{"formula": "(101) face of alpha-cristobalite SiO2 carrying 4.9 hydroxyls per square nanometre as single silanols", "case": "Ga atom (in C2H6GaO3; bonded to 2 C, and to 2 O of the surface) of the adsorbed product of the step O-GaMe2* + O3 → O-GaMe(CH2-OOOH)* (earlier: GaMe3 binds at O-H and loses Me as CH4), coverage 0.61 × 10¹⁴ cm⁻²", "xc": "r2SCAN+rVV10", "remark": "the product may have lower forms", "shortest bond length Ga-C [Å]": 1.94, "longest bond length Ga-C [Å]": 1.97, "shortest bond length Ga-O (to the surface) [Å]": 1.87, "longest bond length Ga-O (to the surface) [Å]": 2.26, "height above the adsorbate-free surface's top heavy atom [Å]": 1.1}
{"formula": "amorphous Al2O3 surface at a coverage of 7.2 OH per nm²", "case": "Ga atom (bonded to 3 C, and to O of the surface) of intact adsorbed GaEt3, coverage 0.90 × 10¹⁴ cm⁻²", "xc": "r2SCAN+rVV10", "remark": "one small patch, and a learned potential made the glass; the surface is metastable, as it has a lower form", "shortest bond length Ga-C [Å]": 1.98, "longest bond length Ga-C [Å]": 2.02, "bond length Ga-O (to the surface) [Å]": 2.07, "height above the adsorbate-free surface's top heavy atom [Å]": 0.8}
{"formula": "pristine RuAl (110) facet", "case": "Ga atom (bonded to 2 C, and to 2 Ru and Al of the surface) of intact adsorbed GaEt3, coverage 1.00 × 10¹⁴ cm⁻²", "xc": "r2SCAN+rVV10", "remark": "partly dissociated, with a bond stretched by over 18%; at best metastable, as a reacted form is lower", "shortest bond length Ga-C [Å]": 2.00, "longest bond length Ga-C [Å]": 2.02, "shortest bond length Ga-Ru (to the surface) [Å]": 2.53, "longest bond length Ga-Ru (to the surface) [Å]": 2.67, "bond length Ga-Al (to the surface) [Å]": 2.64, "height above the adsorbate-free surface's top heavy atom [Å]": 2.1}
{"formula": "bare Mo(110)", "case": "Ga atom (bonded to 3 C, and to 3 Mo of the surface) of intact adsorbed GaMe3, coverage 0.89 per nm²", "xc": "r2SCAN+rVV10", "remark": "at best metastable, as a reacted form is lower", "shortest bond length Ga-C [Å]": 2.01, "longest bond length Ga-C [Å]": 2.03, "shortest bond length Ga-Mo (to the surface) [Å]": 2.70, "longest bond length Ga-Mo (to the surface) [Å]": 2.72, "height above the adsorbate-free surface's top heavy atom [Å]": 2.2}
{"formula": "hydroxylated wurtzite ZnO(0001) with a bridging OH density of 5.6 × 10¹⁴ cm⁻²", "case": "Ga atom (in C2H6Ga; bonded to 2 C, and to 2 O of the surface) of reacted GaMe3 (split into C2H6Ga (on O) and CH3 (on Zn)), coverage 0.92 × 10¹⁴ cm⁻²", "xc": "r2SCAN+rVV10", "remark": "the slab has an unscreened polarization field; other products may be lower", "shortest bond length Ga-C [Å]": 1.96, "longest bond length Ga-C [Å]": 1.98, "shortest bond length Ga-O (to the surface) [Å]": 1.91, "longest bond length Ga-O (to the surface) [Å]": 1.96, "height above the adsorbate-free surface's top heavy atom [Å]": 1.7}
{"formula": "TiN(111), with a full layer of O in the places of the next N, and H on one O in three", "case": "Ga atom (bonded to 3 C, and to O of the surface) of intact adsorbed GaEt3, coverage 1.08 per nm²", "xc": "r2SCAN+rVV10", "remark": "an idealized termination", "shortest bond length Ga-C [Å]": 2.00, "longest bond length Ga-C [Å]": 2.01, "bond length Ga-O (to the surface) [Å]": 2.15, "height above the adsorbate-free surface's top heavy atom [Å]": 2.1}
{"formula": "bare a-InGaZnO4", "case": "Ga atom (in C4H10Ga; bonded to 2 C, and to 2 O of the surface) of reacted GaEt3 (split into C4H10Ga (on O) and C2H5 (on Ga)), coverage 0.86 × 10¹⁴ cm⁻²", "xc": "r2SCAN+rVV10", "remark": "one small patch, and a learned potential made the glass; other products may be lower", "shortest bond length Ga-C [Å]": 1.96, "longest bond length Ga-C [Å]": 1.99, "shortest bond length Ga-O (to the surface) [Å]": 1.93, "longest bond length Ga-O (to the surface) [Å]": 2.01, "height above the adsorbate-free surface's top heavy atom [Å]": 0.1}